Calculated properties

We ran HISS on a Ge dangling bond (backed by two Ge and one Si) near the interface of SiO2 on relaxed Si0.25Ge0.75(001) (0.5 Å into the Si0.25Ge0.75 from interface 2, total charge 0, reaction: Ge• + NH3 → Ge-NH2 + H) (remark: one path at one site in one model; the bonds that change differ from those named; the released atom ends up bonded, not free; an end point may not be fully relaxed; the reactants have a lower arrangement; not checked against measurements) and found that its energy of the reaction-path starting point relative to the neutral dangling bond and NH<sub>3</sub> at infinite separation is 0.07 eV.